DFT results

[rev-vdW-DF2] W2Se3Te in P3m1, +2.4% strain along [1-100], no Poisson relaxation: calculated Eg = 0.7 eV